First-principles data

Q: What does ωB97M-V/SMD//B3LYP-D4 give for the aqueous Ti(OH)F2-OTi(OH)3 + HF reaction (Ti–O cleavage, TiO2 cluster model) (with 3 extra explicit water molecules and 1 M etchant, route where the new group first attaches to the metal) (remark: this method missed its lab check; no saddle was found, so a constrained structure stands in for it; includes the metal's uptake of water; the metal may hold too few waters; forms with a further bridge, which can be much lower, were left out)?
A: The electronic energy of the second transition state relative to the separated reactants (Ti-O breaks) is -82.7 kJ/mol.